With r²SCAN with HSE06 band edges, we obtain for Y on the Be site in bromellite (beryllia) (remark: the carriers may be the host's own; this method missed its lab check on levels) a ZPL energy for hole capture by the 0 charge state of 7.79 eV, a Franck–Condon relaxation energy on hole trapping by the 0 charge state of 1.08 eV, a mean phonon energy E_ph for capture of a hole by the 0 charge state of 104 meV, a lower bound on the electron–phonon coupling strength (Huang–Rhys S) for hole capture at defect charge 0 of 10.3, a classical nonradiative hole-trapping barrier (defect charge 0 before capture) of 10.43 eV and a PL FWHM (300 K, hole capture, initial charge 0) of 0.80 eV. Calculations on Ta on the Sn site in tetragonal stannous oxide with DD-RSH-CAM (remark: an unsure finite-size correction; a charge may not be stable; this method missed its lab check on levels) yield a no-phonon line energy for electron trapping by the defect in charge state +2 of 0.32 eV, a relaxation energy for electron capture in charge state +2 of 0.27 eV, a ⟨ħω⟩ (e⁻ capture, initial q = +2) of 47 meV, a Huang–Rhys factor S (lower bound, electron capture, q = +2) of 5.8 and a classical barrier for nonradiative electron capture in the +2 charge state of 0.00 eV. With HSE06 hybrid DFT, we obtain for B on the Si site in hafnon (hafnium orthosilicate) (remark: a charge may not be stable; not checked against measurements) a no-phonon line energy for electron trapping by the defect in charge state 0 of 6.05 eV, a relaxation energy for electron capture in charge state 0 of 1.49 eV, a ⟨ħω⟩ (e⁻ capture, initial q = 0) of 74 meV, a Huang–Rhys factor S (lower bound, electron capture, q = 0) of 20.2, a classical barrier for nonradiative electron capture in the 0 charge state of 3.49 eV and a luminescence band maximum for radiative capture of an electron by the defect with charge 0 of 4.56 eV. Calculations on Ti on the Hf site in monoclinic hafnium dioxide with HSE06 hybrid DFT (remark: this method missed its lab check on levels) yield a ZPL energy for hole capture by the -1 charge state of 3.71 eV, a Franck–Condon relaxation energy on hole trapping by the -1 charge state of 1.02 eV, a mean phonon energy E_ph for capture of a hole by the -1 charge state of 75 meV, a lower bound on the electron–phonon coupling strength (Huang–Rhys S) for hole capture at defect charge -1 of 13.6, a classical nonradiative hole-trapping barrier (defect charge -1 before capture) of 1.79 eV and an emission peak energy for radiative hole capture in charge state -1 of 2.70 eV.